DFT results

BrCaNSr in R3m | PET-MAD-S 1.6 (machine-learned potential) (remark: without LO-TO splitting) | maximum zone-center phonon frequency (no LO-TO splitting) 386 1/cm
intermetallic Ru₄PtAl₅ in P4/mmm | PBEsol (remark: without LO-TO splitting) | maximum zone-center phonon frequency (no LO-TO splitting) 359 1/cm
V in P6/mmm | HSEsol (remark: without LO-TO splitting) | maximum zone-center phonon frequency (no LO-TO splitting) 288 1/cm
zirconium tantalum nitride (Zr₃TaN) in Pm3̄m | SevenNet-0 (machine-learned potential) (remark: without LO-TO splitting) | maximum zone-center phonon frequency (no LO-TO splitting) 422 1/cm